Computed values

Q: What does LDA give for FeF3 (I4_1/amd, #141)?
A: The theoretical widest gap near the Fermi level is 1.020 eV and the theoretical gap between filled and empty levels is 1.020 eV.

Q: What does optB88-vdW give for a Te_P center in AsP (R-3m, #166) (1/26 substitution)?
A: The density of states within about 0.4 eV of the Fermi level is 0.215 states/eV per atom.

Task: estimate the r²SCAN+rVV10 result for ordered InSe0.75S0.25 (P2/m, #10) (remark: doubtful: it includes the strain energy of another functional's geometry).
Answer: formation energy -0.7 eV per atom

Q: What does BEEF-vdW give for the (110) surface of MoNi2Zn (P4/mmm) (5.6 Å film)?
A: The work function is 4.7 eV.

Task: estimate the LDA result for a neutral S vacancy (site 1 of 4) in TiSn3S4Se4 (Pm) (24-atom cell, from the pure elements) (remark: doubtful: it includes the strain energy of another functional's geometry).
Answer: formation energy 1.7 eV

Q: What does r²SCAN+D3(BJ)-ATM give for the (100) Li2MgTiO4 surface (I-4m2, #119) (10.1 Å thick film)?
A: The ionization potential is 5.9 eV.

Q: What does r²SCAN give for the (11-20) surface of BaCa2Zn2Ga2 (R-3m) (6.8 Å film)?
A: The work function is 3.0 eV.

Q: What does HSE06 give for the (010) surface of Y6AsSe5 (C2/m) (6.0 Å film)?
A: The theoretical band gap is 0.0 eV.

Task: estimate the r²SCAN result for the (110) surface of Ti5In4 (I4/mmm) (14.3 Å film).
Answer: mean distance to the nearest neighbour 2.875 Å, distance between the film's outermost nuclei 13.00 Å and shortest distance between two atoms 2.755 Å

Q: What does HISS give for the (100) VRh2Pt surface (Ama2, #40) (8.6 Å thick film)?
A: The work function is 5.2 eV.

Task: estimate the r²SCAN result for Ca2SnS3O (Pmc2_1, #26) (remark: doubtful: the cell and its end members may not have kept one structure).
Answer: energy of mixing from Ca2SnO4 and Ca2SnS4 in the Pbam structure 185.0 meV/atom

Task: estimate the r²SCAN result for the (010) Pt5PdGe2Si surface (Amm2, #38) (17.1 Å thick film).
Answer: mean distance to the nearest neighbour 2.467 Å, distance between the film's outermost nuclei 15.47 Å and shortest distance between two atoms 2.391 Å